Calculations on the chlorine-niobium pair (Cl_O–Nb_Zr) in m-ZrO2 (charge -1, spin 1/2, on the O site with 3 Zr at a mean 2.09 Å, about C1 symmetry, nucleus: Zr with 7 O at 2.11 to 2.31 Å, 3.02 Å from the atom with the most spin) with DD-PBE0 on HSE06 geometries yield a net spin on the atom (in its Voronoi cell) of -0.043 electrons.
Calculations on a zinc substitutional on aluminum (Zn_Al) in Mo3Al [Pm-3n] (rich limits from the elemental reference phases or the onset of spontaneous vacancy formation, neglecting secondary compound phases) with optB86b-vdW on r2SCAN geometries (remark: not checked against measurements) yield a solution energy (Mo-rich, Zn from bulk Zn) of -0.01 eV and a solution energy (Al-rich, Zn from bulk Zn) of 0.90 eV.
With PBEsol, we obtain for 1 Hf_Mg + 1 V_Mg in 16-formula-unit rock-salt MgO (minimum-energy arrangement found, unstressed, SG I4/mmm, axes of the pseudocubic cell labeled a ≤ b ≤ c, single domain, T = 0 K, fixed strain) (remark: the same calculation in r2SCAN+rVV10 missed its lab check; r2SCAN+rVV10 misses the rise in permittivity seen in real (Be,Mg)O films) a mean static permittivity of 11.7, a static permittivity along a of 11.5, a static permittivity along b of 11.5 and a static permittivity along c of 12.1.
With RPBE on r2SCAN geometries, we obtain for one impact of a neutral 25 eV F atom on clean Si(100) (p(2×2), buckled dimers) (0° off normal, aimed 0.1 Å from the uppermost Si, initial line of flight 0.10 Å from top Si and 1.82 Å from Si at depth 1.4 Å, T_sub = 0 K) (remark: not checked against measurements; the pseudopotentials make the closest collision's repulsion too low; the slab is thin for this impact; an atom too slow to escape was removed all the same; not converged with the k-mesh; one trajectory, not a mean) a lasting energy change (of the relaxed slab and whatever left it, at rest, over the untouched slab and the free projectile) of 5.17 eV.
With r2SCAN, we obtain for a vacant In site close to the coherent, pseudomorphic In0.5Ga0.5As/InP(001) interface (3.7 Å deep in InP, measured from interface 1, 4-fold coordinated by P) (remark: one site in one model; shallow levels aren't counted; the defect moves or rebonds away from this site) a stable charge across the gap of In0.5Ga0.5As of 1 e.
With HSE06 on r2SCAN geometries, we obtain for a Ga atom (bonded to 4 O; 3.62 Å from the defect) at interstitial H (charge -1; as H on metal; nearest metals Ga at 1.6 Å, Ga at 2.7 Å, Ga at 3.2 Å, Ga at 3.2 Å and Zn at 3.4 Å) in amorphous Ga-Zn mixed oxide with a molar Ga-to-Zn ratio of 5:1 (remark: such values missed their lab check; a learned potential made the glass; usually not the lowest form at this charge; includes a lasting rearrangement of the glass) a quadrupole coupling C_Q of ⁷¹Ga of 19.7 MHz.
With r2SCAN+rVV10, we obtain for one Y atom on a free-standing 1H-MoSe2 monolayer with an Se tetravacancy, two adjacent sites vacant in both the top and bottom faces (as adsorbed) (remark: this method missed its lab check) a distance from the sheet's mid-plane of 2.27 Å.
With rev-vdW-DF2, we obtain for the band of the Si-O stretch of OH bonded to Si (mixed with the motion of the slab's own bonds; bend of OH bonded to Si; the higher in wavenumber of 2 such; 2 modes per cell) at the reacting site after the step O-MoCl4* + N2H4 → O-MoCl3(NHNH2)* + HCl (earlier: MoCl5 binds at O-H and loses Cl as HCl) on α-cristobalite SiO2(101) with 4.9 single silanols per nm² (1.6 nm² cell) (remark: such values missed their lab check in r2SCAN+rVV10; the product may have lower forms) a harmonic wavenumber (intensity-weighted mean) of 967 cm-1.
Calculations on Ru(Me-amd)2(CO)2 adsorbed on Al-terminated RuAl(100) precovered with 22.3 Ru per nm² (1.61 nm² cell, Me-amd: N,N'-dimethylacetamidinate) with r2SCAN+rVV10//rev-vdW-DF2 (remark: the same calculation in rev-vdW-DF2 missed its lab check on clean surfaces; may include the slab's own magnetism; an adsorbed state may be short-lived; the search may have missed a lower arrangement of the layer; it binds differently on the clean surface) yield a change in adsorption energy from the clean surface (positive if weaker) of -4.69 eV.
Calculations on SiH2CH3 adsorbed on the F-precovered (16.9 nm⁻²), Si-terminated (112) surface of tetragonal MoSi2 (cell cross-section 1.24 nm^2) with rev-vdW-DF2 (remark: this method missed its lab check on clean surfaces; the surface itself rearranges; the layer rearranges into a higher form than its reference, and a lower one may exist; an adsorbed state may be short-lived; the layer has a lower arrangement that the search missed; may include a further rebuilding of the surface) yield a formation energy (against CH4(g), SiH4(g) and H2(g)) of 0.61 eV and a change in adsorption energy from the clean surface (positive if weaker) of 1.24 eV.
With ωB97X-D3(BJ), we obtain for the homogeneous gas-phase protolytic reaction between In(OH)2F and H2O producing In(OH)3 and HF a In-O distance (new bond in the first product) of 1.97 Å, a In-O Mayer bond order (new bond in the first product) of 1.04, a Hirshfeld charge on the In in the first product of 0.83 e, a H-F distance (new bond in the second product) of 0.93 Å and a H-F Mayer bond order (new bond in the second product) of 0.97.
With PBEsol, we obtain for randomly placed Ru atoms on Al sites in Al [Fm-3m] (12.0 per 100 lattice sites) a density of states at the Fermi level of 0.37 states/(eV atom).